Simulation summary

Q: What does HSE06 give for Ag at an interstitial site (Ag_i) in h-boron nitride [P63/mmc] (remark: a lower state may be missing; a charge may not be stable; this method missed its lab check on levels)?
A: The zero-phonon line (ZPL) for hole capture at q = 0 is 4.24 eV, the reorganization energy for hole capture by the q = 0 defect is 0.75 eV, the ⟨ħω⟩ (h⁺ capture, initial q = 0) is 93 meV, the lower-bound Huang-Rhys factor for capture of a hole by the defect with charge 0 is 8.1, the classical NMP hole-capture barrier (initial charge state 0) is 4.03 eV and the E_em (radiative h⁺ capture, initial charge 0) is 3.49 eV.